MACE-MPA-0 (machine-learned potential) run on LiAg2Sn (P4/mmm) finished: ΔE vs. Fm-3m order = 39.22 meV atom⁻¹
DFT (PBEsol) run on InGaO3 (R3c), +0.8% biaxial strain in the (0001) plane finished: lowest zone-center optical phonon frequency (negative if imaginary) = 131.6 cm⁻¹
SevenNet-0 (machine-learned potential) run on GeSi2N4 (R3m) finished: ΔEf = -0.63 eV per atom
DFT (PBEsol) run on AgGaSeTe (Cc) finished: mean atomic volume = 27.0 A^3/atom
DFT (PBEsol) run on K2TaNbO6 (P4/mmm) finished: effective mass of electrons = 0.38 m₀
r2SCAN+rVV10 run on Sc4InAl2GaN8 (P2/m), +2% uniaxial strain along [010] finished: harmonic mean of the directional hole effective masses = 0.336 m₀
PET-OMat-S (machine-learned potential) run on Sr2Au2SiGe (Pmm2) finished: lowest zone-center optical phonon frequency (negative if imaginary) = 59.32 cm⁻¹
PET-OMAD-S (machine-learned potential) run on Al4NP2Sb (P-4m2) finished: Voigt–Reuss–Hill shear modulus = 35.77 GPa, E_VRH = 94.63 GPa, second-order elastic constant C11 = 130.8 GPa, second-order elastic constant C12 = 76.15 GPa, second-order elastic constant C13 = 72.04 GPa, second-order elastic constant C33 = 105.1 GPa